Simulation summary

zinc-blende Si₀.₅Ge₀.₅, Au_Si, an ordered alloy, charge 0, spin 1/2, about Cs symmetry, nucleus: Ge with 3 Si at 2.35 to 2.43 Å and 1 Au at 2.47 Å, 3.9 Å from the atom with the most spin; DD-PBE0 on HSE06 geometries (remark: not the lowest state that a search found; the ground state is unsure; sensitive to the k-mesh; rough, as it's sensitive to the k-mesh; the isotropic part lacks core polarization); isotropic component of the germanium-73 hyperfine tensor: 10.9 MHz; anisotropic ⁷³Ge hyperfine coupling constant b (A∥ = a + 2b): 2.10 MHz
alpha-germanium, (V_Ge–As_Ge) defect complex, at the measured lattice, charge -2, spin 1/2, about Cs symmetry, nucleus: Ge with 3 Ge at 2.48 to 2.53 Å, with the most spin, mean of 2 alike; DD-PBE0 on HSE06 geometries (remark: probably depends on the cell's size; sensitive to the k-mesh; the isotropic part lacks core polarization); isotropic component of the germanium-73 hyperfine tensor: -138 MHz; anisotropic ⁷³Ge hyperfine coupling constant b (A∥ = a + 2b): -5.13 MHz